FePd3 (Pmmm), on the lattice of FeCo3
functional: LDA
net moment: 0.7 μB per atom
experiment: unstrained FePd3 (Cu3Au type, Pm-3m): saturation moment per atom 1.1 μB (atomically ordered, low temperature)

CoNi2Al (R-3m), on the lattice of CoCu2Al
functional: PBEsol
net moment: 0.6 μB per atom

tetragonal Fe<sub>2</sub>CoNi (P4/mmm), -2.25% biaxial strain in the (001) plane
functional: PBE
net moment: 2.0 μB per atom

monoclinic CoNi<sub>2</sub>Ag<sub>3</sub> (Cm)
functional: PBEsol
net moment: 0.4 μB per atom

cubic Ti<sub>3</sub>CrN (Pm-3m), at 1.5 GPa
functional: RPBE
net moment: 0.3 μB per atom

hexagonal MnTe (manganese monotelluride) (P6<sub>3</sub>/mmc), +2% uniaxial strain along [11-20], other dimensions held
functional: LDA
remark: not the ground state
net moment: 1.8 μB per atom

calcite-type iron(III) borate (R-3c), spins ferromagnetic
functional: r2SCAN
net moment: 1.0 μB per atom

tetragonal Co<sub>3</sub>Pt<sub>2</sub>Cu<sub>3</sub> (P4mm), +5.4% shear strain between [001] and [110]
functional: PBEsol
net moment: 0.7 μB per atom